Simulation summary

When the (010) surface of In3PAsSb in Cm (4.4 Å film) is calculated with DFT-LDA, the VBM depth below vacuum is 5.24 eV.

When BiSb₃S₂Te₄ (010) in Cm (8.3 Å thick film) is calculated with HSE03, the calculated bandgap energy is 1.28 eV.

When ZrGe₂Si₃N₈ in Pm is calculated with DFT (PBEsol), the a is 7.985 Å, the cell parameter along the b axis is 3.040 Å and the c lattice constant is 8.012 Å.

We ran HSE06@PBE on a nanosheet of In₂SeS in Cm (number of layers: 2) (remark: doubtful) and found that its EA is 4.34 eV.

When HfCo₂Si₂ (100) in I4/mmm (7.4 Å thick film) is calculated with DFT (PBE) (remark: doubtful: it includes the strain energy of another functional's geometry), the E_surf is 2.56 J m-2.

When a neutral monovacancy in bcc molybdenum (supercell of 32 atoms) is calculated with r2SCAN+SOC, the density of states within about 0.4 eV of the Fermi energy is 0.584 states/eV per atom.

When GaInP₂ (11-20) in P3m1 (6.0 Å thick film) is calculated with DFT (PBEsol), the VBM depth below vacuum is 5.54 eV.

We ran DFT (PBE) on rhombohedral bismuth (0001) in R-3m (7.8 Å thick film) (remark: doubtful) and found that its density of states within about 0.2 eV of the Fermi energy is 0.125 states/eV per atom.